* Ag2BiAsO6 in C2, no. 5: HISS (remark: doubtful: the cell and its end members may not have kept one structure) energy of mixing ΔE_mix (reference states: AgAsO3 and AgBiO3, both in space group C2/m) 17.54 meV/atom